DFT results

- C49 HfGe2, (001) face: r2SCAN meta-GGA molecular H2O adsorption energy (DFT, r2SCAN) -1.04 eV
- Ag6BaF12 (#166): r2SCAN meta-GGA V/N 15 Å³ per atom
- Zn2TiO4 (Imma), interstitial Co: r2SCAN, against HSE06's band edges min(E_T − E_V, E_C − E_T) for the deepest defect level 1.55 eV
- Zr4Ga2S (Pbam): r2SCAN meta-GGA heat of formation -0.8 eV atom⁻¹